Calculated properties

AuCrTe2 (R-3m) by r2SCAN+rVV10 -> slope of ln(magnetic moment) vs. ln(volume) 0.68, hydrostatic bulk modulus 47.1 GPa
antimony (Sb) (No. 141) by r2SCAN+rVV10 -> g(E_F) 0.51 per eV per atom